Computed values

formula; system; theory; remark; electrostatic potential difference Δφ at reaction coordinate s = 1.99 Å, vacuum above minus below [V]
an α-In2Se3-type monolayer of Al2SSe2 (Se-Al-S-Al-Se from the bottom); uniform polarization reversal at fixed lattice, starting with the fourfold metal below and sixfold above, s is the path length over all atoms; r2SCAN+rVV10; not checked against measurements; 0.00